Within r2SCAN, KYO2 [R-3m] is found to have an electron effective mass for density of states calculations of 1.6 m₀, a conduction band effective density of states Nc at 300 K of 4.9e+19 cm^-3, an energy of the next conduction band above the lowest one of 2.41 eV, an effective hole mass of 2.3 m₀, a density-of-states mass md* for holes of 5.1 m₀ and an effective density of states in the valence band at 300 K of 2.9e+20 cm^-3. C7H8O2S [P-1] was studied in r2SCAN+rVV10, where its electron effective mass for density of states calculations equals 5.1 m₀, its conduction band effective density of states Nc at 300 K equals 2.9e+20 cm^-3, its energy of the next conduction band above the lowest one equals 0.23 eV, its effective hole mass equals 4.2 m₀, its density-of-states mass md* for holes equals 5.2 m₀ and its effective density of states in the valence band at 300 K equals 2.9e+20 cm^-3. MgV4O10 [Amm2] was studied in r2SCAN+U, where its electron effective mass for density of states calculations equals 9.3 m₀, its conduction band effective density of states Nc at 300 K equals 7.1e+20 cm^-3, its spacing of the two lowest conduction bands in the spin channel of the CBM equals 0.40 eV, its effective hole mass equals 12 m₀, its density-of-states mass md* for holes equals 12 m₀ and its effective density of states in the valence band at 300 K equals 9.9e+20 cm^-3. Within r2SCAN+rVV10, NaTlCaCl6 [P-31c] is found to have an electron effective mass for density of states calculations of 1.3 m₀, a conduction band effective density of states Nc at 300 K of 3.6e+19 cm^-3, an energy of the next conduction band above the lowest one of 0.09 eV, an effective hole mass of 5.3 m₀, a density-of-states mass md* for holes of 9.7 m₀ and an effective density of states in the valence band at 300 K of 7.6e+20 cm^-3.